Simulation summary

We ran r²SCAN on B-doped wurtzite Al0.67Sc0.33N with B on 16.7% of cation sites ((0001) film, equibiaxial strain -2%, one SQS realization (Al24Sc16B8N48), single polarization domain) (remark: not checked against measurements) and found that its elastic constant C11 is 304 GPa, its elastic constant C12 is 166 GPa, its elastic constant C13 is 124 GPa, its elastic constant C33 is 247 GPa and its elastic constant C44 is 83 GPa.
We ran LDA on wurtzite ZnO with Mg on 50% of the cation sites ((0001) film at +1% biaxial strain, one quasi-random Zn24Mg24O48 cell) (remark: the same calculation in r2SCAN+rVV10 missed its lab check) and found that its optical permittivity perpendicular to c is 3.69 and its optical permittivity along c is 3.78.
We ran rev-vdW-DF2 on AlH2 adsorbed on Al-terminated θ-CuAl2(001) (remark: this method missed its lab check) and found that its formation energy (against Al(s) and H2(g)) is -0.33 eV.
When a Ga atom (bonded to 4 O at 1.81 to 1.85 Å) in amorphous InGaO_x (In/Ga = 1/1) (melt-quench model no. 4, without defects) is calculated with HSE06 on r2SCAN geometries (remark: such values missed their lab check; a learned potential made the glass), the quadrupole coupling C_Q of ⁷¹Ga is 13.2 MHz.
We ran r2SCAN+rVV10 on single Pb adatom on a free-standing pristine 1H-MoS2 monolayer (adatom at its adsorption site, supercell with 81 sheet atoms) and found that its highest filled level relative to the vacuum (on the atom's side) is -4.60 eV and its lowest empty level relative to the vacuum (on the atom's side) is -4.15 eV.
We ran harmonic transition-state theory on rev-vdW-DF2 on the reaction SiO* → O* + Si* on Mo(110) precovered with 10.7 O per nm² (1.12 nm² cell) (remark: this method missed its lab check on clean surfaces' barriers; the layer has a lower arrangement that the search missed; the saddle has no imaginary mode on a rigid slab; the layer rearranges into a higher form than its reference, and a lower one may exist) and found that its log10 of the forward rate constant in s⁻¹ (200 °C) is 5.2, its log10 of the forward rate constant in s⁻¹ (300 °C) is 6.5, its log10 of the forward rate constant in s⁻¹ (400 °C) is 7.5 and its log10 of the backward rate constant in s⁻¹ (300 °C, per site at unit coverages) is 3.9.
When the initial uptake of tris(acetylacetonato)ruthenium with no inhibitor on amorphous MoO3 with 4.1 OH per nm² (a model of molybdenum's native oxide) versus amorphous Si3N4 with 4.3 NH2 and 4.3 NH per nm² (precursor partial pressure 10 Pa) is calculated with transition-state theory on HSE06-D3(BJ)//r2SCAN+rVV10 (no better than guessing on published processes) (remark: r2SCAN+rVV10 missed its lab check on sticking probabilities; first steps on ideal surfaces, not a film's selectivity; one patch of a glass that a learned potential made; the slab has a lower form; this approach missed its lab check on selectivity; uptake on oxidised Mo is rough), the log10 of the uptake rate on oxidised Mo over that on Si3N4 (150 °C) is 12.9 and the log10 of the uptake rate on oxidised Mo over that on Si3N4 (350 °C) is 5.3.
When gaseous PHBr (name: bromohydridophosphorus) is calculated with PBE0-D3(BJ)//ωB97X-D3(BJ) (remark: not checked against measurements), the vertical ionization energy is 9.14 eV, the adiabatic ionization energy is 9.04 eV, the vertical electron affinity is 1.32 eV, the adiabatic electron affinity is 1.46 eV and the anion vertical detachment energy is 1.55 eV.